Computed values

With DFT-r2SCAN, we obtain for LaYAl₂O₆ [Imm2] (+0.8% axial strain in the [100] direction) a longest Al–X distance (X = first-shell neighbor) of 1.919 angstrom and an avg. transverse strain ε_T of -0.167 %.

Calculations on Co₄Al₃Ge [Pmmm] (-3% axial strain in the [001] direction) with DFT-PBEsol yield a longest Al–X distance (X = first-shell neighbor) of 2.974 angstrom and an avg. transverse strain ε_T of 1.259 %.

With DFT-r2SCAN, we obtain for GaAl₃As₂P₂ [Pm] (-1.5% axial strain in the [010] direction) a longest Al–X distance (X = first-shell neighbor) of 2.453 angstrom and an avg. transverse strain ε_T of 0.349 %.

Calculations on Al3GaO4 [C2] (-2% biaxial strain in the (001) plane) with DFT-HSE06 yield a longest Al–X distance (X = first-shell neighbor) of 1.973 angstrom and a relative change in the (001) interplanar spacing of 0.163 %.

With DFT-r2SCAN, we obtain for Co₅Al₆ [Immm] (-0.8% axial strain in the [100] direction) a longest Al–X distance (X = first-shell neighbor) of 2.946 angstrom and an avg. transverse strain ε_T of 0.161 %.

Calculations on MnFe14Al [Cmmm] (+1.5% uniaxial strain along [001]) with DFT-PBEsol yield a longest Al–X distance (X = first-shell neighbor) of 2.793 angstrom and an avg. transverse strain ε_T of -0.382 %.

With DFT-r2SCAN, we obtain for TiTaPt2AlCu3 [Pmm2] (-1% biaxial strain in the (001) plane) a longest Al–X distance (X = first-shell neighbor) of 2.812 angstrom and a relative change in the (001) interplanar spacing of 1.548 %.

Calculations on Zr₂Al₃ [Fdd2] (ε_biax = -2% in the (001) plane) with DFT-r2SCAN yield a longest Al–X distance (X = first-shell neighbor) of 3.372 angstrom and a relative change in the (001) interplanar spacing of 1.216 %.

Calculations on C₆H₈Al₂O₄ [P1̄] (under 6 GPa) with rVV10 yield a longest Al–X distance (X = first-shell neighbor) of 1.928 angstrom and a relative change in volume ΔV/V_0 of -16.64 %.

Calculations on Ga₂Al₃O₈ [C2/m] (-0.5% axial strain in the [100] direction) with DFT-r2SCAN yield a longest Al–X distance (X = first-shell neighbor) of 1.955 angstrom and an avg. transverse strain ε_T of 0.162 %.

Calculations on La₂AlSi [Amm2] (ε_biax = -3% in the (010) plane) with DFT-r2SCAN yield a longest Al–X distance (X = first-shell neighbor) of 2.581 angstrom and a relative change in the (010) interplanar spacing of 2.430 %.

With DFT-r2SCAN, we obtain for Pd7Al3 [C2/m] (-1.6% biaxial strain in the (010) plane) a longest Al–X distance (X = first-shell neighbor) of 3.087 angstrom and a relative change in the (010) interplanar spacing of 1.843 %.

Calculations on TiZn₂Al₅ [C2/m] (ε_biax = -2% in the (010) plane) with DFT-r2SCAN yield a longest Al–X distance (X = first-shell neighbor) of 3.037 angstrom and a relative change in the (010) interplanar spacing of 1.161 %.

With DFT-r2SCAN, we obtain for Cu4ScInAl2S4Se4 [C2] (-1% biaxial strain in the (100) plane) a longest Al–X distance (X = first-shell neighbor) of 2.394 angstrom and a relative change in the (100) interplanar spacing of 0.978 %.

Calculations on Zr₃Rh₂PdAlIn₂ [Amm2] with DFT-r2SCAN yield a longest Al–X distance (X = first-shell neighbor) of 3.117 angstrom.

With DFT-r2SCAN, we obtain for kyanite (Al₂SiO₅) [P1̄] a longest Al–X distance (X = first-shell neighbor) of 1.988 angstrom.

Calculations on CaIrO3-type Al2O3 [Cmcm] (at 3 GPa) with DFT-HSE06 yield a longest Al–X distance (X = first-shell neighbor) of 2.029 angstrom and a relative change in volume ΔV/V_0 of -1.375 %.

With DFT-PBEsol, we obtain for Fe₃Al₂ [Fdd2] (ε_biax = -1.6% in the (010) plane) a longest Al–X distance (X = first-shell neighbor) of 2.992 angstrom and a relative change in the (010) interplanar spacing of 1.135 %.

With DFT-PBEsol, we obtain for MnGaAl3 [Imma] a longest Al–X distance (X = first-shell neighbor) of 3.107 angstrom.

With DFT-r2SCAN, we obtain for La₂Cu₂AlGa₅ [Amm2] a longest Al–X distance (X = first-shell neighbor) of 2.664 angstrom.

Calculations on Cr₃Al₂B₂ [Cmmm] (ε_biax = +2% in the (001) plane) with DFT-r2SCAN (remark: not the ground state) yield a longest Al–X distance (X = first-shell neighbor) of 2.290 angstrom and a relative change in the (001) interplanar spacing of -1.036 %.

Calculations on Sr₂NiAuAl₄ [Amm2] (ε_biax = -1% in the (001) plane) with DFT-r2SCAN yield a longest Al–X distance (X = first-shell neighbor) of 2.980 angstrom and a relative change in the (001) interplanar spacing of 0.696 %.

With DFT-r2SCAN, we obtain for TaNb2Ni2Al7 [Cm] (+3% uniaxial strain along [010]) a longest Al–X distance (X = first-shell neighbor) of 3.021 angstrom and an avg. transverse strain ε_T of -0.649 %.

Calculations on Pt2Al [Pmma] (-1.5% biaxial strain in the (001) plane) with DFT-r2SCAN yield a longest Al–X distance (X = first-shell neighbor) of 2.969 angstrom and a relative change in the (001) interplanar spacing of 1.411 %.

Calculations on NdNiAl₂ [Cmcm] (-1% axial strain in the [001] direction) with DFT-PBEsol yield a longest Al–X distance (X = first-shell neighbor) of 2.782 angstrom.

With DFT-PBEsol, we obtain for Fe₁₄AlSn [Cmmm] (ε_biax = +2% in the (010) plane) a longest Al–X distance (X = first-shell neighbor) of 2.967 angstrom and a relative change in the (010) interplanar spacing of -1.373 %.

With DFT-r2SCAN, we obtain for Ga2AlP3 [Cm] (+1% biaxial strain in the (010) plane) a longest Al–X distance (X = first-shell neighbor) of 2.394 angstrom and a relative change in the (010) interplanar spacing of -0.524 %.

Calculations on Fe₅Al₆ [Immm] (ε_biax = +1% in the (010) plane) with DFT-PBEsol yield a longest Al–X distance (X = first-shell neighbor) of 3.111 angstrom and a relative change in the (010) interplanar spacing of -1.099 %.

With DFT-r2SCAN, we obtain for IrRh5Al8 [P2/m] (-1.5% biaxial strain in the (001) plane) a longest Al–X distance (X = first-shell neighbor) of 3.108 angstrom and a relative change in the (001) interplanar spacing of 1.294 %.

Calculations on NbMoCu3Al3 [Pmm2] (+1.2% uniaxial strain along [001]) with DFT-r2SCAN yield a longest Al–X distance (X = first-shell neighbor) of 3.039 angstrom and an avg. transverse strain ε_T of -0.392 %.

With DFT-r2SCAN, we obtain for GaAl₄AsSb₄ [Imm2] (under 1 GPa) a longest Al–X distance (X = first-shell neighbor) of 2.666 angstrom and a relative change in volume ΔV/V_0 of -1.651 %.

Calculations on Co2Pt2NiAl [C2/m] (+1.5% uniaxial strain along [001]) with DFT-PBEsol yield a longest Al–X distance (X = first-shell neighbor) of 2.647 angstrom and an avg. transverse strain ε_T of -0.432 %.